Calculated properties

crystal  symmetry  system  method  remark  result  expt.
In4GaP5  Imm2, #44  under uniaxial strain of -1.5% in the [001] direction  PBEsol  -  harmonic mean of the directional hole effective masses 0.140 m0; strain energy per atom 1.079 meV/atom; axial stress under uniaxial loading (tensile positive) -0.911 GPa  -
cubic BaTiO3  Pm-3m  -  RPBE  doubtful  harmonic mean of the directional hole effective masses 1.193 m0  -
InAlO3  R3m, #160  -  PBE+D3(BJ)  doubtful  harmonic mean of the directional hole effective masses 1.516 m0  -
Cu4ClI3  Cm, #8  [001], [010] shear strain component = +3.6%  GFN1-xTB (tight binding)  -  harmonic mean of the directional hole effective masses 1.258 m0; strain energy per atom 1.761 meV/atom; σ_shear 0.569 GPa  -
PbGeTi2O6  P4/mmm, #123  -  PBEsol  -  harmonic mean of the directional hole effective masses 0.414 m0; Hill-averaged shear modulus GH 88.54 GPa; VRH Young's modulus 230.4 GPa; C11 321.6 GPa; C12 134.5 GPa  -
YGaP2  P-4m2, #115  -  revPBE  -  harmonic mean of the directional hole effective masses 0.717 m0  -
Ba3HfPb2O9  Amm2  -  PBE  doubtful  harmonic mean of the directional hole effective masses 1.238 m0  -
Zr2Br5Cl3  P1, #1  biaxial ε∥ = -2.4%, (010) plane  PBE+D3(BJ)  doubtful  harmonic mean of the directional hole effective masses 1.464 m0  -
Pb4Sn2Bi2O13  Imm2, #44  -  PBE  -  harmonic mean of the directional hole effective masses 1.783 m0  -
InS  C2/m  on the lattice of InSe  WC  -  harmonic mean of the directional hole effective masses 0.407 m0  -
InAl7N8  P3m1, #156  fixed GaAl7N8 cell  MS2  -  harmonic mean of the directional hole effective masses 0.829 m0  -
Na2BiNbO6  R3, #146  -  PBEsol  -  harmonic mean of the directional hole effective masses 3.522 m0  -
RbKH4N2  Pm, #6  under uniaxial strain of +0.75% in the [100] direction  r²SCAN  doubtful  harmonic mean of the directional hole effective masses 1.876 m0  -
lead(II) zirconate  Amm2, #38  biaxial ε∥ = -1.6%, (010) plane  LDA  -  harmonic mean of the directional hole effective masses 0.506 m0; strain energy per atom 5.314 meV/atom; mean in-plane stress σ∥ (positive = tensile) -3.837 GPa  -
wurtzite GaP  P63mc  -1.5% biaxial strain in the (0001) plane, other dimensions held  PBE+D4  -  harmonic mean of the directional hole effective masses 0.279 m0; strain energy per atom 6.658 meV/atom; mean in-plane stress σ∥ (positive = tensile) -3.474 GPa  unstrained GaP (F-43m): hole mass 0.5 m_e (298 K)
Hf3ZrO8  Pmm2, #25  under biaxial strain of +2.4% in the (100) plane, other dimensions fixed  PBE  doubtful  harmonic mean of the directional hole effective masses 1.361 m0  -
ScGe2SbTe5  P3m1  -  rev-vdW-DF2  -  harmonic mean of the directional hole effective masses 0.108 m0  -
Pb2HfZrO6  P4/mmm, #123  fixed Pb2HfTiO6 cell  PBE  doubtful  harmonic mean of the directional hole effective masses 0.444 m0  -
CdSSe4  Pmn21, #31  under uniaxial strain of -0.8% in the [100] direction  PBE+D3(BJ)  -  harmonic mean of the directional hole effective masses 0.391 m0; strain energy per atom 0.343 meV/atom; axial stress under uniaxial loading (tensile positive) -0.390 GPa  -
Mg2GeSnN4  Pc, #7  biaxial ε∥ = +1%, (001) plane  PBE  -  harmonic mean of the directional hole effective masses 0.540 m0; strain energy per atom 1.889 meV/atom; mean in-plane stress σ∥ (positive = tensile) 2.413 GPa  -
ScZnInO4  R3m, #160  biaxial ε∥ = +1.5%, (11-20) plane  r²SCAN  -  harmonic mean of the directional hole effective masses 1.825 m0; strain energy per atom 3.568 meV/atom; mean in-plane stress σ∥ (positive = tensile) 3.232 GPa  -
Mg2ScAl3O8  R-3m, #166  -  PBEsol  doubtful  harmonic mean of the directional hole effective masses 1.808 m0  -
Na3Li2F5  R-3m  +1.5% uniaxial strain along [0001]  PBE  doubtful  harmonic mean of the directional hole effective masses 2.774 m0  -
GaAl3N4  Pm, #6  biaxial ε∥ = -2%, (010) plane  LDA  -  harmonic mean of the directional hole effective masses 0.645 m0  -
In2GaAlN4  Pm, #6  uniaxially strained by +2% along [010], zero transverse strain  PBEsol  -  harmonic mean of the directional hole effective masses 0.273 m0; strain energy per atom 3.895 meV/atom; axial stress under uniaxial loading (tensile positive) 4.898 GPa  -
t-tellurium  -  -  r²SCAN  -  harmonic mean of the directional hole effective masses 0.242 m0  hole mass 0.19 m_e (density-of-states)
CdTeMoO6  P-421m, #113  -  rev-vdW-DF2  -  harmonic mean of the directional hole effective masses 1.808 m0  -
Sn2SSe  Amm2, #38  -  rVV10  -  harmonic mean of the directional hole effective masses 0.117 m0  -
Al2AsSb  P-4m2, #115  -  LDA  -  harmonic mean of the directional hole effective masses 0.191 m0; Hill-averaged shear modulus GH 34.38 GPa; VRH Young's modulus 87.55 GPa; C11 117.4 GPa; C12 27.37 GPa  -
Bi2Te2Se  R3m, #160  under uniaxial strain of +0.8% in the [1-100] direction  PBE+D3(BJ)  -  harmonic mean of the directional hole effective masses 0.096 m0; strain energy per atom 0.305 meV/atom; axial stress under uniaxial loading (tensile positive) 0.396 GPa  -
KLiH2S2  P-4m2, #115  -  PBEsol  doubtful  harmonic mean of the directional hole effective masses 1.134 m0  -
Ga2AlPAs2  Cm, #8  -  PBE  -  harmonic mean of the directional hole effective masses 0.185 m0  -